crystal & symmetry & case & functional & remark & result \\
\hline
F$_{2}$ on fluorinated monoclinic HfO$_{2}$($\bar{1}$11) with 18.3 F/nm² & - & coverage 0.76 × 10¹⁴ cm⁻², molecular state & r²SCAN+rVV10 & the surface is metastable, as it has a lower form; at best metastable, as a reacted form is lower in r2SCAN+rVV10 & shortest nonbonded distance from adsorbate F to surface Hf 3.29 Å; largest change in F-F bond length on adsorption 0.005 Å \\
O at the bcc W Σ9 (114)[1$\bar{1}$0] symmetric tilt GB & - & A = 0.85 nm² per solute & RPBE & the same calculation in r2SCAN missed its lab check & segregation energy from an interstitial site in bulk W (negative if bound) (most stable site) -2.84 eV \\
bare GaN(10$\bar{1}$0) & - & neutral Al atom on Ga's site, 1.32 nm² surface cell & r²SCAN+rVV10 & - & Bader charge of the Al atom (in the top atomic layer) 2.43 e; Bader charge of the Al atom (in the second atomic layer) 2.50 e; Bader charge of the Al atom (in the third atomic layer) 2.49 e; Bader charge of the Al atom (in the fourth atomic layer) 2.50 e; Bader charge of the Al atom (in the sixth atomic layer) 2.50 e \\
gaseous BH3(PMe3) & - & name: trihydrido(trimethylphosphine)boron & B2GP-PLYP-D3(BJ)//ωB97X-D3(BJ) & not checked against measurements & vertical ionization energy 9.94 eV; adiabatic ionization energy 8.67 eV \\
dissociation of cyclo[CH$_{2}$CH$_{2}$CHCHCH]* into CpH* and H* on the Mo(110) surface & - & - & harmonic transition-state theory on rev-vdW-DF2 & this method missed its lab check on barriers & log10 of the forward rate constant in s⁻¹ (200 °C) 12.1; log10 of the forward rate constant in s⁻¹ (300 °C) 12.2; log10 of the forward rate constant in s⁻¹ (400 °C) 12.3; log10 of the backward rate constant in s⁻¹ (300 °C, per site at unit coverages) 6.3 \\
1T-NiTe$_{2}$ & P$\bar{3}$m1, #164 & - & PBEsol + Boltzmann transport with electron-phonon scattering & the same calculation in r2SCAN missed its lab check on Hall coefficients for a constant mean free path; without dispersion, so weakly bound layers or chains may lie too far apart; may not be converged & ordinary weak-field Hall coefficient at 295 K (negative if electron-like) (field along a) -0.259 ×10⁻¹⁰ m³/C; ordinary weak-field Hall coefficient at 295 K (negative if electron-like) (field along c) 0.200 ×10⁻¹⁰ m³/C; ordinary weak-field Hall coefficient at 295 K (negative if electron-like) (averaged over directions) -0.106 ×10⁻¹⁰ m³/C; phonon-limited Hall mobility at 295 K (from the means over directions) 0.59 cm²/(V s) \\
Ni$_{2}$Si & Pnma, #62 & - & PBEsol + Boltzmann transport & the same calculation in r2SCAN missed its lab check & phonon-limited resistivity at 295 K (along a) 17.4 μΩ cm; phonon-limited resistivity at 295 K (along b) 15.7 μΩ cm; phonon-limited resistivity at 295 K (along c) 19.1 μΩ cm; phonon-limited resistivity at 295 K (averaged over directions) 17.3 μΩ cm \\
a Si dangling bond (backed by one Ge, one O and one Si) near the interface of HfO2/SiO2 on Si0.75Ge0.25(001) strained to Si & - & 0.6 Å into the Si0.75Ge0.25 from interface 1, the upper (001) face of Si0.75Ge0.25 against SiO2, total charge 0, reaction: among the atoms of Si-Cl + H2O, a step that breaks Si-Cl and O-H and forms Si-O, Hf-Cl and O-H & r²SCAN + transition-state theory with a kT/h prefactor & one path at one site in one model; a more direct path may be much lower; not checked against measurements & log10 of the zero-point-corrected forward rate per second (at 125 °C) -10.9; log10 of the zero-point-corrected forward rate per second (at 400 °C) -1.0; log10 of the zero-point-corrected reverse rate per second (at 125 °C) -36.9; log10 of the zero-point-corrected reverse rate per second (at 400 °C) -16.3 \\
the reaction CNH* → NH* + C* on Si-terminated TaSi2(10-12) & - & - & rev-vdW-DF2 & not checked against measurements; the surface itself rearranges & reaction energy (each species adsorbed separately) -0.50 eV \\
BN & F$\bar{4}$3m, #216 & Sn$_\text{B}$ defect, net charge +1 per defect, number density 1 x 10^20/cm^3, scattering by free charge carriers excluded & HSE06 (partly with r²SCAN force constants) + T-matrix and Boltzmann transport & the same calculation in r2SCAN missed its lab check on dopants that give free carriers; the defect's scattering is probably a little low; from a small supercell, whose images affect the defect strongly & lattice thermal conductivity at 300 K (free paths limited by boundaries to 20 nm) 57.7 W/(m K); lattice thermal conductivity at 300 K (free paths limited by boundaries to 100 nm) 140 W/(m K); lattice thermal conductivity at 300 K (free paths limited by boundaries to 1000 nm) 231 W/(m K) \\
the aqueous oxidation of the Ge-Si bond of Ge(SiH3)(OH)2-SiH3 (a cluster model of SiGe) by H2O2 & - & 3 further explicit waters, etchant at 1 mol/L, an alternative to the lowest path found, multistep oxidation & LC-ωPBE-D3(BJ)/SMD//B3LYP-D4 & this method missed its lab check; ωB97M-V's barriers for Ge and SiGe are far above those from measured etch rates & Gibbs energy barrier at 25 °C (largest rise from the reactants or any minimum reached first) 126.1 kJ/mol \\
the reaction Ru(hfac)(CO)* → Ru(hfac)* + CO* on Ru(0001) & - & hfac: hexafluoroacetylacetonate & r²SCAN+rVV10//rev-vdW-DF2 & the same calculation in rev-vdW-DF2 missed its lab check & activation barrier from the adsorbed reactant 0.21 eV \\
polar orthorhombic (Pca21) Hf0.5Zr0.5O2 with Mg on 3.12% of the cation sites and compensating vacancies on 1.56% of the O sites & - & (001) film at -3% biaxial strain, one quasi-random Zr16Hf15MgO63 cell, uniform polarization reversal with oxygen crossing the cation planes, through Pbcm & r²SCAN+rVV10 & - & mean travel of the anions relative to the cations 0.685 Å; effective charge of an anion over its travel -1.92 e \\
amorphous In-Ga-Zn oxide (In:Ga:Zn = 10:1:1) & - & O atom (bonded to 2 In and 1 Ga at 1.80 to 2.22 Å), defect-free, quenched sample 4 & HSE06 on r²SCAN geometries & such values missed their lab check; a learned potential made the glass; the sign means little, as η is near 1 & quadrupole coupling C_Q of ¹⁷O 3.54 MHz \\
Cl-atom loss on electron ionization of gaseous TaHCl (products: TaH⁺ + Cl + 2 e⁻) & - & - & B2GP-PLYP-D3(BJ)//ωB97X-D3(BJ) & not checked against measurements; a ground state's spin is unsure & thermochemical threshold energy at 0 K 12.04 eV \\
the reaction SiH3SiH2SiH2* → SiH2SiH2* + SiH3* on Si-terminated hexagonal MoSi2(10-11) & - & - & optB88-vdW//rev-vdW-DF2 & the same calculation in rev-vdW-DF2 missed its lab check; a bond is so stretched that an adsorbate may be little more than its pieces; only an estimate, as no saddle converged; further bonds break past the saddle & activation barrier from the adsorbed reactant 0.82 eV \\
amorphous In-Ga-Zn oxide (In:Ga:Zn = 1:1:2) & - & Ga atom (with a share of the trapped electrons; neighbours O at 1.90, 1.93 and 2.06 Å; nearest metal Zn at 2.67 Å; 3.5 Å from the defect) at an O vacancy holding one H (charge -1; as H on metal; the missing O was bonded to 2 Ga and 1 Zn; nearest metals Ga at 1.6 Å, Zn at 2.0 Å, In at 3.0 Å, Zn at 3.2 Å and Zn at 3.4 Å) & DFT-r2SCAN & such values missed their lab check; a learned potential made the glass; it may ionize in a larger cell; metals trap two of the electrons, and in HSE06 such forms are almost never as stable as charge +1; includes a lasting rearrangement of the glass; the sign means little, as η is near 1 & quadrupole coupling C_Q of ⁷¹Ga 21.0 MHz; field-gradient asymmetry η 0.84 \\
the aqueous cleavage of the Y-O bond of Y(OH)2(H2O)-OSi(OH)3 (a cluster model of a silicate of Y) by H2O2 (keeping its O-O bond) & - & 3 further explicit waters, etchant at 1 mol/L, a path on which the metal first binds the new group & LC-ωPBE-D3(BJ)/SMD//B3LYP-D4 & this method missed its lab check; the metal has fewer neighbors than in many solids, so may react far more easily than its film; the metal may hold too few waters; ωB97M-V's barriers on metals are below measured ones; forms with a further bridge, which can be much lower, were left out & Gibbs energy barrier at 25 °C (largest rise from the reactants or any minimum reached first, even off the path) 49.7 kJ/mol; log10 of the Eyring rate per bond in s⁻¹ (25 °C, 1 mol/L of etchant) 4.1 \\
amorphous In-Ga-Zn oxide (In:Ga:Zn = 5:1:6) & - & O atom (bonded to 2 In, 1 Ga and 1 Zn; 3.80 Å from the defect) at interstitial H (charge -1; as H on metal; nearest metals In at 2.1 Å, In at 2.2 Å, In at 2.2 Å, In at 2.9 Å and Zn at 2.9 Å) & DFT-r2SCAN & not checked against measurements; a learned potential made the glass; usually not the lowest form at this charge; without the cell's charged background, about 0.2 eV higher per unit of positive charge; with the core hole its sign may differ & initial-state O 1s binding-energy shift (relative to its element's mean in the defect-free film) 0.01 eV; initial-state O 1s binding-energy shift (relative to the same atom without the defect) -0.05 eV \\
w-Al$_{0.67}$Sc$_{0.33}$N:Y with Y at 16.7% of cation sites & - & (0001) film, -2% biaxial strain, one Al$_{24}$Sc$_{16}$Y$_{8}$N$_{48}$ SQS, single-domain & r²SCAN+rVV10 & - & clamped-ion piezoelectric constant e33 -0.61 C/m²; internal-strain part of the piezoelectric constant e33 2.92 C/m²; clamped-ion elastic constant C33 340 GPa \\
near-interface V_O for SiO$_{2}$ on the polar c-plane faces of 4H-SiC & - & 5.3 Å into amorphous SiO$_{2}$ from interface 2 (C face, (000$\bar{1}$), of 4H-SiC), site bonded to 2 Si & DFT-HSE06 & one site in one model; one charge is only metastable; this method missed its lab check & transition level above valence band of 4H-SiC (+1/0) -0.17 eV; transition level below conduction band of 4H-SiC (+1/0) 3.31 eV; transition level above valence band of amorphous SiO2 (+1/0) 1.98 eV; transition level below conduction band of amorphous SiO2 (+1/0) 5.49 eV \\
L21 MgNi$_{2}$Sn & - & J ∥ [10$\bar{1}$] on (111), single crystal, Fuchs-Sondheimer-type diffuse surfaces with p = 0 & r²SCAN + a Boltzmann size-effect model & not checked against measurements; its bulk resistivity comes from a calculation that missed its lab check & square-wire resistivity at 295 K (5 nm wide) 27.0 μΩ cm; square-wire resistivity at 295 K (10 nm wide) 18.0 μΩ cm; square-wire resistivity at 295 K (20 nm wide) 13.2 μΩ cm \\
reaction 13 Al(CH3CH(CH2)CH3)3(g) + 3 TiCl4(g) → Ti3Al(s) + 12 Al(CH3CH(CH2)CH3)2Cl(g) + 15/2 CH3CH(CH3)CH3(g) + 15/2 CH3C(CH2)CH3(g) & - & - & CCSD(T) with measured sublimation enthalpies and rev-vdW-DF2's formation energy of the solid & - & reaction enthalpy at 298 K -2.94 eV \\
N on O's site in amorphous In-Ga oxide (In:Ga = 1:2) & - & at an O site originally bonded to Ga at 1.88 Å, Ga at 1.91 Å, Ga at 1.95 Å & DFT-r2SCAN & a learned potential made the glass; not checked against measurements, and a related check on crystals missed; one site in one model & reaction energy of filling the O vacancy (negative if favourable) (from ½N2, charge 0 when empty and -1 when filled, Fermi level at the conduction band minimum) -0.82 eV; reaction energy of filling the O vacancy (negative if favourable) (from ½N2, charge +2 when empty and -1 when filled, Fermi level at the conduction band minimum) -0.63 eV \\